{"formula": "PtFe", "sg": "R-3m", "case": "-2% biaxial strain parallel to (0001)", "xc": "MEAM (force field)", "remark": "not the ground state", "energy relative to the unstrained cell [meV/atom]": 13.21, "mean in-plane stress, positive in tension [GPa]": -8.151}
{"formula": "SnGe3HfSiAs8", "sg": "Pm", "xc": "GGA-PBE", "mean distance from the As site to its first shell of neighbours [Å]": 2.554}
{"formula": "Ag4CuAl5", "sg": "P-6m2", "case": "at a pressure of 1.5 GPa", "xc": "GGA-PBEsol", "volume [Å³ per atom]": 15.5}
{"formula": "ZrTi3O8", "sg": "Immm", "case": "+2% biaxial strain parallel to (001)", "xc": "r²SCAN", "longest distance from Zr to its first shell of neighbours [Å]": 2.116, "strain normal to the (001) plane [%]": -0.669}
{"formula": "InGe2BiSe5", "sg": "P3m1", "xc": "DFT-LDA", "remark": "doubtful: it includes the strain energy of another functional's geometry", "formation energy [eV per atom]": -0.28}
{"formula": "Sc4CdAs4S", "sg": "R3m", "xc": "r²SCAN+rVV10", "calculated band gap [eV]": 1.66}
{"formula": "Sr2HfSnO6", "sg": "I4/m", "xc": "r²SCAN", "calculated band gap [eV]": 4.57}
{"formula": "IrCo", "sg": "R-3m", "case": "-1.6% biaxial strain in the (11-20) plane", "xc": "GGA-PBEsol", "density of states within about 0.4 eV of the Fermi level [states/eV per atom]": 1.270, "largest spin moment on one atom [μB]": 1.374, "energy relative to the unstrained cell [meV/atom]": 13.10, "mean in-plane stress, positive in tension [GPa]": -10.76}